DFT results

- Cu3Ti-type SnCu₃: r²SCAN single-crystal elastic constant C11 209 GPa, single-crystal elastic constant C12 97.6 GPa, single-crystal elastic constant C13 109 GPa, single-crystal elastic constant C22 176 GPa, single-crystal elastic constant C23 92.3 GPa, single-crystal elastic constant C33 151 GPa
- PdCo₂Ta (No. 123): r²SCAN R(450 nm) 66 %, R(550 nm) 65 %, R(633 nm) 65 %, R(650 nm) 65 %
- YLa₂As₂ (No. 127): r²SCAN+rVV10 Bader partial charge averaged over La sites 1.32 e, Bader partial charge averaged over Y sites 0.95 e, Bader partial charge averaged over As sites -1.79 e
- BiThSb (No. 129): r²SCAN+rVV10 free-carrier plasma energy without interband screening 4.77 eV, smallest principal Drude plasma energy ħω_p 3.20 eV, energy of the lowest-lying plasmon 15.02 eV, αs (opaque sample) 46 %, luminous transmittance of a 10 nm thick film 21 %, hyperbolic bandwidth 0.00 eV
- NiCu₂Br₈ (No. 2): r²SCAN+U+rVV10 shortest Cu–Br bond length 2.35 Å, nearest-neighbour Br–Br distance 2.44 Å, shortest Ni–Br bond length 2.51 Å
- Bi₂AuPtSr (No. 11): r²SCAN+rVV10 number of electrons in occupied 6p states per Bi atom 3.6, occupied Bi 6p band centre relative to EF -3.36 eV
- Sc8C3OSe3 (R-3m): r²SCAN elastic shear modulus 80.5 GPa, Young modulus 196 GPa, Poisson's ratio (μ) 0.22, mass per unit volume 4.33 g cm⁻³, bulk modulus 115 GPa, universal anisotropic index 0.18
- CrTl₃Sb₃S₈ (No. 166): r²SCAN+rVV10 ΔEf -0.44 eV atom⁻¹
- Y2Ag3Au2 (Cmmm): r²SCAN ρλ product along the least favorable axis 19.2 ×10⁻¹⁶ Ω m²
- Ba6Gd2W3O18 (R-3m): HSE06 computed band gap 4.09 eV
- Nb3Co6Si2 (Im-3m): r²SCAN number of electrons in occupied 4d states per Nb atom 4.3, occupied Nb 4d band centre relative to EF -2.67 eV, number of electrons in occupied 3d states per Co atom 7.9, occupied Co 3d band centre relative to EF -2.39 eV, number of electrons in occupied 3p states per Si atom 3.0, occupied Si 3p band centre relative to EF -4.48 eV
- AlVTi (No. 12): r²SCAN Bader partial charge averaged over Ti sites 0.78 e, Bader partial charge averaged over V sites -0.19 e, Bader partial charge averaged over Al sites -0.59 e
- BaTbAgTe3 (Cmcm): r²SCAN+rVV10 energy separation ΔE to the next valence band 0.00 eV
- GaZn₃Pd₄Sr₂ (No. 115): r²SCAN atomic volume 19.7 Å3/atom
- Ni5GaBi (P4/mmm): r²SCAN principal component of the electric field gradient at the gallium site -2.25 ×10²¹ V/m², Ga quadrupolar asymmetry parameter ηQ 0.00, Ga NQCC (absolute value) 9.32 MHz, highest NQR transition frequency for Ga 4.66 MHz, principal component of the electric field gradient at the bismuth site -25.2 ×10²¹ V/m², Bi quadrupolar asymmetry parameter ηQ 0.00
- Cu₇YO₁₂ (No. 204): r²SCAN single-crystal elastic constant C11 347 GPa, single-crystal elastic constant C12 142 GPa, single-crystal elastic constant C44 95.6 GPa
- Bi₂Pd₉Fe (No. 123): r²SCAN electronic DOS at the Fermi energy 0.44 per eV per atom
- Hf2In5 (P4/mbm): r²SCAN Bader partial charge averaged over Hf sites 1.00 e, Bader partial charge averaged over In sites -0.40 e
- Cu2MnHfS4 (I-42m): r²SCAN atomic volume 20.2 Å3/atom
- Na3BiCr2S6 (C2/m): r²SCAN valence band effective density of states Nv at room temperature 8.3e+19 cm^-3, splitting between the top valence band and the next same-spin band 0.91 eV, absolute energy difference between the majority- and minority-spin VBMs 0.55 eV
- C₁₄H₁₂N₄PbS₂ (No. 7): r²SCAN+rVV10 single-crystal elastic constant C44 11.7 GPa, single-crystal elastic constant C55 11.0 GPa, single-crystal elastic constant C66 9.7 GPa, single-crystal elastic constant C15 2.7 GPa, single-crystal elastic constant C25 1.7 GPa, single-crystal elastic constant C35 14.1 GPa
- Ga₄LaSr (No. 191): r²SCAN elastic shear modulus 46.3 GPa, Young modulus 110 GPa, Poisson's ratio (μ) 0.19, mass per unit volume 5.64 g cm⁻³, bulk modulus 56.8 GPa, universal anisotropic index 0.34
- ordered Sr₀.₅Ca₀.₅Au₂In (No. 166): r²SCAN plasma energy 6.15 eV, root-mean-square Fermi velocity 9.21 ×10⁵ m/s, figure of merit ρ0λ 12.6 ×10⁻¹⁶ Ω m², min. plasma freq. 4.31 eV, maximum plasma energy ħω_p 6.88 eV, best-axis ρλ 10.5 ×10⁻¹⁶ Ω m²
- GaCuNi₂Sc₄ (No. 166): r²SCAN ΔEf -0.46 eV atom⁻¹